Computed values

Compound  Space group  Case  Method  Calculated energy gap [eV]  expt.
(10-11)-oriented AlB2-type tantalum diboride surface  -  film thickness 16.6 Å  DFT (r2SCAN)  0.00  bulk TaB2 (P6/mmm): band gap = 0 eV (metallic, no gap)
Ca3Mg2Zn2  -  slab model of the (100) surface, with a thickness of about 11 Å, orientation given in the ordered crystal's own axes  DFT (LDA)  0.00  -
NTiZr3  C2/m  -  DFT (r2SCAN)  0.00  -
KGeF2Cl  P21/m  (010) surface, 8.8 Å film  HISS  5.23  -